Task: estimate the DFT-LDA result for a Se_Te center (site 3 of 3) in Ag2SnTe3 (space group Cc) (site fraction 1/18).
Answer: theoretical gap between filled and empty levels 0.055 eV

Task: estimate the r²SCAN result for a neutral Va_Y center in Y2HfPt3Si4 (space group P-4m2) (30-atom simulation cell, with respect to the elemental phases).
Answer: formation energy 4.38 eV